Calculated properties

Formula	Space group	Case	Method	Remark	Surface energy [J/m²]
NaAlSi2O6 jadeite(100) surface	-	-	r2SCAN	-	1.11
CsTlF3 (cesium thallium fluoride)	No. 225	(110)-oriented surface	r2SCAN+rVV10	-	0.28
Y5Ag2Sb (yttrium silver antimonide)	No. 140	(100)-oriented surface	r2SCAN+rVV10	-	1.22
BiBAsO3(BO3)	No. 198	(100)-oriented surface	r2SCAN	-	0.47
intermetallic Dy6Co2Ga(110) surface	No. 71	-	r2SCAN	-	1.12
γ-molybdenum monocarbide(30-31) surface	-	-	LDA	-	3.86
orthorhombic silver chromate(101) surface	-	non-spin-polarized	r2SCAN	-	0.48
Ba2Pt3O8 (barium platinum oxide)	No. 12	(100)-oriented surface	r2SCAN	-	0.63
KLa2Te3 (potassium lanthanum telluride)	No. 194	(10-11)-oriented surface	r2SCAN+rVV10	-	0.62
vanadium diphosphide(112) surface	No. 140	-	r2SCAN	-	1.08
cuprite (cuprous oxide)	-	(221)-oriented surface	r2SCAN+U+rVV10	-	1.15
LaScO3	P63/mmc	(21-30) surface	r2SCAN	-	0.85
Zr30In4BCBi18(10-11) surface	No. 157	-	r2SCAN	-	1.14
B3AsP2	P3m1	(11-21) surface	r2SCAN+rVV10	may be polar	1.99
Zn2ScTi2NbO10(120) surface	No. 57	-	r2SCAN	-	0.88
Pt4Cu2ZnAl	P4/mmm	(111) surface	r2SCAN	-	1.89